Calculated properties

## hexagonal Ca2Pd3Sb in P63/mmc, No. 194, (10-10) surface plane, 9.7-Å-thick slab
hybrid DFT (HSE06) results
remark: doubtful
N(E) within ~0.2 eV of EF: 0.378 states/eV per atom